DFT results

tetragonal InCu<sub>3</sub> (I4/mmm); MACE-MPA-0 (machine-learned potential); ΔH<sub>f</sub> 0.02 eV/atom
tetragonal Sn<sub>4</sub>CuCo (P4/mmm), nickel substituting for copper, 1 in every 4 substituted; MS-PBEl; average DOS within approximately ±0.4 eV of the Fermi level 0.426 states/eV per atom